{"formula": "PdIrSc₂", "sg": "P4/mmm, #123", "xc": "r2SCAN", "DOS near EF (about ±0.2 eV) [states/eV per atom]": 0.438, "average vF [10⁵ m/s]": 5.957}